Computed values

r2SCAN meta-GGA gives a Ga atom (bonded to 4 O; 3.94 Å from the defect) at an O vacancy holding one H (charge +1; as H on metal; the missing O was bonded to 1 In and 3 Zn; nearest metals Zn at 1.8 Å, Zn at 2.0 Å, In at 2.2 Å, Zn at 2.6 Å and Ga at 3.3 Å) in amorphous InGaZnO₄ (a-InGaZnO₄) (remark: such values missed their lab check; a learned potential made the glass) a C_Q (e²qQ/h) of ⁷¹Ga of 18.2 MHz and an electric-field-gradient (EFG) asymmetry η of 0.71.
HSE06 on r²SCAN geometries predicts that a Ga atom (bonded to 5 O; 3.89 Å from the defect) at an O vacancy (charge 0; the missing O was bonded to 3 Ga; nearest metals Ga at 1.2 Å, Ga at 1.9 Å, Ga at 2.5 Å, Ga at 3.3 Å and Ga at 3.4 Å) in amorphous Ga₂O₃ (a-Ga₂O₃) (remark: such values missed their lab check; a learned potential made the glass; includes a lasting rearrangement of the glass) has a C_Q (e²qQ/h) of ⁷¹Ga of -9.6 MHz.
LAK on r²SCAN geometries predicts that a Ga atom (bonded to 4 O at 1.83 to 1.88 Å) in amorphous In-Ga-Zn-O (In:Ga:Zn = 3:1:1) (pristine, quenched model 3) (remark: such values missed their lab check; a learned potential made the glass) has a C_Q (e²qQ/h) of ⁷¹Ga of 12.7 MHz.
LAK on r²SCAN geometries predicts that a Ga atom (bonded to 5 O at 1.86 to 2.12 Å) in amorphous In-Ga-Zn-O (In:Ga:Zn = 2:3:1) (pristine, quenched model 1) (remark: such values missed their lab check; a learned potential made the glass) has a C_Q (e²qQ/h) of ⁷¹Ga of 9.9 MHz.
HSE06 on r²SCAN geometries gives a Ga atom (bonded to 5 O; 3.99 Å from the defect) at interstitial H (charge -1; as H on metal; nearest metals Zn at 1.6 Å, In at 2.0 Å, In at 3.3 Å, Ga at 3.4 Å and In at 3.6 Å) in amorphous In-Ga-Zn-O (In:Ga:Zn = 2:2:1) (remark: such values missed their lab check; a learned potential made the glass; usually not the lowest form at this charge; includes a lasting rearrangement of the glass) a C_Q (e²qQ/h) of ⁷¹Ga of -15.0 MHz.
HSE06 on r²SCAN geometries gives a Ga atom (bonded to 4 O; 3.75 Å from the defect) at an O vacancy (charge +2; the missing O was bonded to 4 In; nearest metals In at 2.3 Å, In at 2.3 Å, In at 2.5 Å, In at 2.6 Å and Ga at 3.7 Å) in amorphous In-Ga-Zn oxide (In:Ga:Zn = 4:1:1) (remark: such values missed their lab check; a learned potential made the glass) a C_Q (e²qQ/h) of ⁷¹Ga of 16.8 MHz.
r2SCAN meta-GGA gives a Ga atom (bonded to 5 O; 3.90 Å from the defect) at an O vacancy holding one H (charge -1; as H on metal; the missing O was bonded to 3 In and 1 Zn; nearest metals In at 1.7 Å, In at 2.1 Å, In at 2.5 Å, In at 2.7 Å and Zn at 3.7 Å) in amorphous In-Ga-Zn-O (In:Ga:Zn = 3:1:2) (remark: such values missed their lab check; a learned potential made the glass; it may ionize in a larger cell; metals trap two of the electrons, and in HSE06 such forms are almost never as stable as charge +1) a C_Q (e²qQ/h) of ⁷¹Ga of -20.0 MHz and an electric-field-gradient (EFG) asymmetry η of 0.81.
HSE06 on r²SCAN geometries gives a Ga atom (with a share of the trapped electrons; neighbours O at 1.88, 1.90 and 1.94 Å; nearest metal Ga at 2.41 Å; 4.46 Å from the defect) at interstitial H (charge -1; as a hydroxyl; nearest metals Ga at 2.4 Å, Ga at 2.5 Å, Zn at 2.5 Å, Ga at 2.7 Å and Ga at 2.9 Å) in amorphous gallium-zinc oxide (1:1 Ga:Zn) (remark: such values missed their lab check; a learned potential made the glass; metals trap two of the electrons, and in HSE06 such forms are almost never as stable as charge +1; includes a lasting rearrangement of the glass) a C_Q (e²qQ/h) of ⁷¹Ga of -21.4 MHz and an electric-field-gradient (EFG) asymmetry η of 0.45.
r2SCAN meta-GGA predicts that a Ga atom (bonded to 5 O; to 6 O without the defect; 2.49 Å from the defect) at an O vacancy (charge +2; the missing O was bonded to 1 In and 2 Ga; nearest metals Ga at 2.0 Å, In at 2.4 Å, Ga at 2.5 Å, Ga at 3.4 Å and Ga at 3.7 Å) in amorphous indium-gallium oxide (1:5 In:Ga) (remark: such values missed their lab check; a learned potential made the glass; the structure isn't a minimum in HSE06; includes a lasting rearrangement of the glass) has a C_Q (e²qQ/h) of ⁷¹Ga of 24.4 MHz and an electric-field-gradient (EFG) asymmetry η of 0.47.
r2SCAN meta-GGA gives a Ga atom (bonded to 5 O; 3.56 Å from the defect) at interstitial H (charge -1; as H on metal; nearest metals Zn at 1.8 Å, In at 1.9 Å, Zn at 2.8 Å, Ga at 3.0 Å and Zn at 3.2 Å) in amorphous In-Ga-Zn-O (In:Ga:Zn = 1:2:1) (remark: such values missed their lab check; a learned potential made the glass; usually not the lowest form at this charge; includes a lasting rearrangement of the glass) a C_Q (e²qQ/h) of ⁷¹Ga of 13.8 MHz and an electric-field-gradient (EFG) asymmetry η of 0.44.
LAK on r²SCAN geometries gives a Ga atom (bonded to 5 O at 1.83 to 2.12 Å) in amorphous indium-gallium oxide (1:1 In:Ga) (pristine, quenched model 2) (remark: such values missed their lab check; a learned potential made the glass) a C_Q (e²qQ/h) of ⁷¹Ga of -24.5 MHz.
HSE06 on r²SCAN geometries gives a Ga atom (bonded to 4 O; 3.05 Å from the defect) at an O vacancy (charge 0; the missing O was bonded to 1 In, 1 Ga and 1 Zn; nearest metals Zn at 1.5 Å, Ga at 1.6 Å, In at 2.5 Å, Ga at 3.1 Å and Ga at 3.1 Å) in amorphous In-Ga-Zn-O (In:Ga:Zn = 1:3:2) (remark: such values missed their lab check; a learned potential made the glass) a C_Q (e²qQ/h) of ⁷¹Ga of 17.9 MHz.
LAK on r²SCAN geometries predicts that a Ga atom (bonded to 4 O; to 5 O without the defect; 2.19 Å from the defect) at an O vacancy holding one H (charge +1; as H on metal; the missing O was bonded to 2 In, 1 Ga and 1 Zn; nearest metals In at 1.8 Å, Zn at 2.2 Å, Ga at 2.2 Å, In at 2.5 Å and Zn at 3.4 Å) in amorphous In-Ga-Zn oxide (In:Ga:Zn = 1:3:6) (remark: such values missed their lab check; a learned potential made the glass; includes a lasting rearrangement of the glass) has a C_Q (e²qQ/h) of ⁷¹Ga of 29.8 MHz.
r²SCAN with semicore states gives a Ga atom (bonded to 4 O at 1.84 to 1.87 Å) in amorphous indium-gallium oxide (1:2 In:Ga) (pristine, quenched model 1) (remark: such values missed their lab check; a learned potential made the glass) a C_Q (e²qQ/h) of ⁷¹Ga of -20.8 MHz.
LAK on r²SCAN geometries predicts that a Ga atom (bonded to 4 O; 2.70 Å from the defect) at interstitial H (charge +1; as a hydroxyl; nearest metals Ga at 2.4 Å, Ga at 2.7 Å, In at 2.8 Å, Ga at 3.1 Å and Ga at 3.4 Å) in amorphous In-Ga-Zn-O (In:Ga:Zn = 3:2:1) (remark: such values missed their lab check; a learned potential made the glass) has a C_Q (e²qQ/h) of ⁷¹Ga of -14.9 MHz.
LAK on r²SCAN geometries predicts that a Ga atom (bonded to 4 O; 2.88 Å from the defect) at an O vacancy holding two H (charge +2; as one H on metal and a hydroxyl; the missing O was bonded to 2 In and 1 Zn; nearest metals In at 2.0 Å, In at 2.1 Å, Zn at 2.3 Å, In at 3.2 Å and Zn at 3.3 Å) in amorphous In-Ga-Zn-O (In:Ga:Zn = 5:1:3) (remark: such values missed their lab check; a learned potential made the glass) has a C_Q (e²qQ/h) of ⁷¹Ga of 17.9 MHz.
r2SCAN meta-GGA gives a Ga atom (bonded to 4 O at 1.81 to 1.89 Å) in amorphous In-Ga-Zn-O (In:Ga:Zn = 1:1:2) (pristine, quenched model 4) (remark: such values missed their lab check; a learned potential made the glass) a C_Q (e²qQ/h) of ⁷¹Ga of 20.4 MHz and an electric-field-gradient (EFG) asymmetry η of 0.78.
r2SCAN meta-GGA gives a Ga atom (bonded to 5 O; 2.75 Å from the defect) at an O vacancy holding one H (charge -1; as H on metal; the missing O was bonded to 1 In, 1 Ga and 2 Zn; nearest metals Ga at 1.5 Å, In at 1.9 Å, Zn at 2.2 Å, In at 3.0 Å and In at 3.6 Å) in amorphous In-Ga-Zn-O (In:Ga:Zn = 2:1:2) (remark: such values missed their lab check; a learned potential made the glass; metals trap two of the electrons, and in HSE06 such forms are almost never as stable as charge +1) a C_Q (e²qQ/h) of ⁷¹Ga of 23.5 MHz and an electric-field-gradient (EFG) asymmetry η of 0.48.
r²SCAN with semicore states gives a Ga atom (bonded to 4 O at 1.82 to 1.86 Å) (the highest in coupling of 3 such) in amorphous gallium-zinc oxide (5:1 Ga:Zn) (pristine, quenched model 1) (remark: such values missed their lab check; a learned potential made the glass) a C_Q (e²qQ/h) of ⁷¹Ga of 11.3 MHz.
r2SCAN meta-GGA gives a Ga atom (bonded to 4 O; 3.20 Å from the defect) at interstitial H (charge -1; as a hydroxyl; nearest metals In at 2.6 Å, In at 2.6 Å, In at 3.2 Å, Ga at 3.2 Å and In at 3.3 Å) in amorphous indium-gallium oxide (3:1 In:Ga) (remark: such values missed their lab check; a learned potential made the glass; it may ionize in a larger cell; metals trap two of the electrons, and in HSE06 such forms are almost never as stable as charge +1) a C_Q (e²qQ/h) of ⁷¹Ga of 20.5 MHz and an electric-field-gradient (EFG) asymmetry η of 0.38.
LAK on r²SCAN geometries gives a Ga atom (bonded to 4 O; 3.05 Å from the defect) at interstitial H (charge -1; as a hydroxyl; nearest metals Zn at 2.2 Å, Ga at 2.3 Å, Zn at 2.5 Å, Zn at 2.6 Å and Zn at 2.7 Å) in amorphous Ga-Zn oxide (Ga:Zn = 1:5) (remark: such values missed their lab check; a learned potential made the glass; metals trap two of the electrons, and in HSE06 such forms are almost never as stable as charge +1; includes a lasting rearrangement of the glass) a C_Q (e²qQ/h) of ⁷¹Ga of 13.9 MHz.
r2SCAN meta-GGA predicts that a Ga atom (with a share of the trapped electrons; neighbours O at 1.85, 1.93 and 1.98 Å; nearest metal Ga at 2.41 Å; 4.66 Å from the defect) at interstitial H (charge -1; as a hydroxyl; nearest metals Ga at 2.4 Å, Zn at 2.5 Å, Zn at 2.5 Å, In at 2.5 Å and Zn at 2.6 Å) in amorphous In-Ga-Zn-O (In:Ga:Zn = 2:1:3) (remark: such values missed their lab check; a learned potential made the glass; it may ionize in a larger cell; metals trap two of the electrons, and in HSE06 such forms are almost never as stable as charge +1; includes a lasting rearrangement of the glass) has a C_Q (e²qQ/h) of ⁷¹Ga of -31.7 MHz and an electric-field-gradient (EFG) asymmetry η of 0.37.
HSE06 on r²SCAN geometries gives a Ga atom (bonded to 4 O; 3.18 Å from the defect) at interstitial H (charge -1; as a hydroxyl; nearest metals Ga at 2.4 Å, Zn at 2.6 Å, In at 2.8 Å, In at 2.9 Å and Ga at 3.2 Å) in amorphous In-Ga-Zn-O (In:Ga:Zn = 1:4:1) (remark: such values missed their lab check; a learned potential made the glass; metals trap two of the electrons, and in HSE06 such forms are almost never as stable as charge +1; the sign means little, as η is near 1) a C_Q (e²qQ/h) of ⁷¹Ga of 12.7 MHz.